Computed values

Task: estimate the r2SCAN meta-GGA result for YPd8Cu4 (I4/mmm).
Answer: elastic constant (C11) 252 GPa, elastic constant (C12) 119 GPa, elastic constant (C13) 122 GPa, elastic constant (C33) 227 GPa, elastic constant (C44) 45.1 GPa and elastic constant (C66) 56.0 GPa

Task: estimate the r2SCAN+rVV10 result for PbC12N4H10Cl2 (P-1).
Answer: elastic constant (C45) -6.5 GPa, elastic constant (C46) 5.3 GPa and elastic constant (C56) -1.0 GPa